Simulation summary

Within LAK ΔSCF on r2SCAN geometries, an In atom (neighbours O at 1.99, 2.04, 2.06 and 2.14 Å; nearest metal Zn at 3.09 Å; 2.47 Å from the defect) at an O vacancy (charge +2; the missing O was bonded to 2 In and 1 Ga; nearest metals In at 2.3 Å, In at 2.5 Å, Ga at 3.0 Å, In at 3.2 Å and Ga at 3.4 Å) in amorphous InGaZnO4 (remark: not checked against measurements; a learned potential made the glass; without the cell's charged background, about 0.2 eV higher per unit of positive charge) is found to have an In 3d binding energy relative to the average for indium in the defect-free film of 0.71 eV.